Calculated properties

We ran r²SCAN on HSE06 geometries on Os substituting for Al (Os_Al) in AlN (charge -2, spin 3/2, about C3v symmetry, nucleus: Al with 4 N at 1.83 to 1.92 Å, 3.09 Å from the atom with the most spin, mean of 6 alike) and found that its quadrupole coupling constant CQ(²⁷Al) is -6.48 MHz and its net spin within the atom's Voronoi cell is 0.032 electrons.
We ran DD-r²SCAN on Si on C's site next to interstitial O in 4H-SiC in P63mc (on the quasi-cubic site of C, net spin 0 μB at charge +2 and 1 μB at charge +1, in a metastable form at charge +2) (remark: one charge is never the lowest (negative U); such barriers missed their lab check, and real ones can be far lower) and found that its hole capture barrier Eb (classical, CCD, initial charge state q = +1) is 0.02 eV and its hole capture barrier from Marcus theory (initial charge state +1) is 0.01 eV.
When a Zn atom (in C2H5Zn; bonded to C, and to O of the surface) of the adsorbed product of the step O-H* + ZnEt2 → O-ZnEt* + C2H6 on OH/H-terminated Si0.5Ge0.5(100) (OH on Si and H on Ge of each dimer, alternating sides along the row) (surface coverage 0.82 nm⁻²) is calculated with PBEsol ΔSCF on r²SCAN+rVV10 geometries (remark: its lab check passed, but had no case like this; one random arrangement of the alloy; its calibration, in a metal, may not carry over; the product may have lower forms), the EB(Zn 2p3/2) (adsorbate-free surface E_vac = 0, calibrated to one experimental line) is 1027.42 eV.
When the first transition state in the aqueous oxidation of the Si-H bond of Si(SiH3)2F-H (a cluster model of silicon) by H2O2 with HCl (3 further explicit waters, etchant at 1 mol/L, its parts already together, multistep oxidation; at this point: Si-O forms and H transfer) is calculated with B3LYP-D4/C-PCM, the Si–H(leaving group) distance is 1.487 Å, the magnitude of the imaginary vibrational frequency is 370 cm^-1, the bond-forming Si–O distance is 2.058 Å and the bond angle between the attacking and departing groups is 79 deg.